Calculated properties

1. Pca2₁ Hf$_{0.5}$Zr$_{0.5}$O$_2$ with Sc on 12.5% and Ta on 12.5% of the cation sites, stress-free, one quasi-random Hf12Zr12Sc4Ta4O64 cell: r2SCAN+rVV10 (remark: not checked against measurements) cell length a 5.229 angstrom, unit-cell parameter b 5.010 angstrom, lattice parameter c 5.041 angstrom